Calculated properties

Crystal; Space group; Functional; Remark; Formation energy [eV per atom]; observed
Ti4GeC3; #215; PBEsol; doubtful: it includes the strain energy of another functional's geometry; 0.05; -
SrPbGe2O6; #123; PBE; doubtful: it includes the strain energy of another functional's geometry; -1.71; -
LiO4Cl; #63; PBEsol; -; -0.68; LiO4Cl (Pnma): formation enthalpy = -380.7 kJ/mol (298 K)
Mn5O8; #12; r2SCAN; doubtful: it includes the strain energy of another functional's geometry; -2.06; -